First-principles data

Q: What does rev-vdW-DF2 give for the reaction Mo(cyclo[CCHCHCHCHCH])* → Mo* + cyclo[CCHCHCHCHCH]* on Mo(321) precovered with 7.2 C per nm² (1.11 nm² cell) (remark: the barrier may be far too high, as the path may not begin at the reactant's lowest pose; the surface itself rearranges)?
A: The stretched Mo-C bond length in the TS geometry (bond breaking) is 2.52 Å, the ν‡ (magnitude of the imaginary frequency, fixed slab) is 37 cm-1, the net adsorbate charge at the transition state from Bader analysis is 0.18 e and the ZPE(TS) − ZPE(reactant state) is 0.06 eV.